Computed values

- CdPbAg₂Te₃S (010) surface in Cm, no. 8: r2SCAN+rVV10 surface energy γ 0.35 J/m²
- ilmenite-type sodium metaniobate: GGA-PBEsol ΔEf -2.56 eV/atom [experiment: NaNbO3 (Pbcm): formation enthalpy -1315.9 kJ/mol, or -2.7277 eV/atom (298 K)]